DFT results

| Formula | Space group | System | Functional | Remark | Formation energy [eV per atom] | measured |
|---|---|---|---|---|---|---|
| Pb2TiNbO6 | P4/mmm | - | SCAN | - | -2.40 | - |
| In2Al2PAs3 | No. 6 | - | LDA | - | -0.35 | - |
| LiZnF3 | No. 221 | - | LDA | - | -2.25 | - |
| MgZnO2 | No. 166 | - | rev-vdW-DF2 | - | -2.09 | - |
| AlIn3P4 | No. 215 | - | RPBE | doubtful: it includes the strain energy of another functional's geometry | -0.34 | - |
| CaSnNCl | No. 160 | - | PBEsol | - | -1.08 | - |
| HfSn3S8 | No. 115 | - | PBE | - | -0.46 | - |
| LaAlSi | No. 109 | - | LDA | - | -0.70 | - |
| InGa5NAs5 | No. 156 | - | PBE | - | -0.14 | - |
| Mn2SiO5 | No. 36 | - | PBE+U | - | -2.32 | - |
| zinc sulphide | No. 194 | - | PBE+D3(BJ) | doubtful: it includes the strain energy of another functional's geometry | -0.63 | ZnS (phase not stated): formation enthalpy -205.98 kJ/mol (298.15 K) |
| YNbN2Br2 | - | two-dimensional (2D) nanosheet | PBEsol | - | -1.50 | - |
| In6GaAs7 | No. 160 | - | LDA | - | -0.22 | - |
| Ge4STe3 | Pm | - | rev-vdW-DF2 | - | -0.14 | - |
| NaLiTa2O6 | No. 155 | - | r2SCAN | - | -2.89 | - |
| SnBi2Te4 | I-4m2 | - | PBEsol | - | -0.12 | SnBi2Te4 (R-3m): formation enthalpy -170.5 kJ/mol (298 K, EMF) |